According to DFT-r2SCAN, TiAsSe [Immm, No. 71] has a D(EF) of 0.16 per eV per atom.

At the DFT-r2SCAN level, CaTiPt2Ga2 [P-3m1] shows a D(EF) of 0.53 per eV per atom.

At the DFT-r2SCAN level, WMo3 intermetallic [Cmmm, No. 65] shows a D(EF) of 0.51 per eV per atom.

According to DFT-r2SCAN, ErRh3Si2 [P6/mmm] has a D(EF) of 0.25 per eV per atom.

At the DFT-r2SCAN level, LaCuPb intermetallic [P6_3/mmc, No. 194] shows a D(EF) of 0.16 per eV per atom.

According to DFT-r2SCAN, Th2Zn17-type Gd2Co17 has a D(EF) of 0.85 per eV per atom.

According to r2SCAN+rVV10, Ba2Te3 (barium telluride) [I4_1/amd, No. 141] has a D(EF) of 0.65 per eV per atom.

According to DFT-r2SCAN, BaCo6S8 (barium cobalt sulfide) [R-3, No. 148] has a D(EF) of 0.50 per eV per atom.

At the DFT-r2SCAN level, YRh5P2 (yttrium rhodium phosphide) [Immm, No. 71] shows a D(EF) of 0.55 per eV per atom.

At the DFT-r2SCAN level, Sr2Mo2N5 (strontium molybdenum nitride) [Pmm2, No. 25] shows a D(EF) of 0.28 per eV per atom.

At the DFT-r2SCAN level, Fe8Al4C [Pmm2] shows a D(EF) of 0.51 per eV per atom.

At the DFT-r2SCAN level, YScPdAu intermetallic [F-43m, No. 216] shows a D(EF) of 0.70 per eV per atom.

According to DFT-r2SCAN, BaSr4Mg5 intermetallic [P4/mmm, No. 123] has a D(EF) of 0.85 per eV per atom.

According to DFT-r2SCAN, Ba2Ag3In4Sn intermetallic [P-4m2, No. 115] has a D(EF) of 0.47 per eV per atom.

At the DFT-r2SCAN level, MgTa2B6 (magnesium tantalum boride) [P6/mmm, No. 191] shows a D(EF) of 0.15 per eV per atom.

According to DFT-r2SCAN, YCu2Al intermetallic [P6_3/mmc, No. 194] has a D(EF) of 0.56 per eV per atom.